Computed values

HSE06 predicts that ordered Mg0.5Zn0.5S [P3m1] has a calculated Eg of 3.64 eV.
PBEsol gives AlCsTe2 [C2/c] a calculated Eg of 1.98 eV.
HSE06+D3(BJ) gives a 2D form of HfSe8TaTi2 [Cm] (2-layer slab) a calculated Eg of 0.00 eV.
HSE06 predicts that the (100) facet of RhSiTa [Pnma] (9.5 Å thick) has a calculated Eg of 0.00 eV.
HSE06 predicts that As2CdO7Zn [P1] has a calculated Eg of 3.86 eV.
HSE03 gives Pb2SSeSnTe [Cm] a calculated Eg of 0.31 eV.
r2SCAN predicts that the (010) facet of Se4V3 [C2/m] (6.7 Å thick) (remark: not the ground state; doubtful: so small a gap may close between the k-points) has a calculated Eg of 0.08 eV.
r²SCAN+SOC predicts that the (11-20) facet of MoTa2Ti6 [P-3] (15.7 Å thick) has a calculated Eg of 0.00 eV.